Simulation summary

Crystal & Case & Theory & Remark & Result \\
\hline
amorphous SiO2 with 4.1 Si-CH3 per nm² & recoil ejection of Si(CH3) from the surface, kick along the outward normal to the group Si(CH3) as a whole, which has 3 Si-O bonds to the surface and whose Si lies 2.25 Å below the highest atom, 1.45 nm² cell at 0 K & r2SCAN molecular dynamics & not checked against measurements; a weaker kick already tears the group apart; a learned potential made the glass; the threshold for a recoil of one of its atoms alone could be quite different & threshold recoil energy for ejection of Si as SiO 29.8 eV \\
ferroelectric orthorhombic HfO2 & Zr_Hf-Ti_Hf pair, +1 charge state, S = 1/2, symmetry close to C1 & PBEsol on HSE06 geometries & a lower, rearranged state exists; the electron may be partly the host's own & net spin magnetization summed over all Hf sites -0.02 electrons; net spin magnetization summed over all O sites 1.04 electrons; net spin magnetization summed over all Ti sites -0.02 electrons; net spin magnetization summed over all Zr sites 0.00 electrons \\